First-principles data

[r2SCAN+rVV10 on rev-vdW-DF2 geometries] bare Cu(111), ordered monolayer of the amine C4H11N (R-NH2 → RNH2*, R = butyl) (remark: this kind of calculation missed its lab check; at one density or more, not every molecule is bonded to the surface): surface density that minimises the energy per adsorbed molecule (3.64, 4.55 and 5.21 compared) = 3.64 molecules/nm²
[rev-vdW-DF2] clean monoclinic HfO2(001), ordered monolayer of the alcohol C12H26O (R-OH → RO* + H*, R = dodecyl, H* on a surface anion) (remark: this kind of calculation missed its lab check; at one density or more, includes a rearrangement of the surface): packing density with the lower energy per molecule (2.53 vs. 3.79) = 2.53 molecules/nm²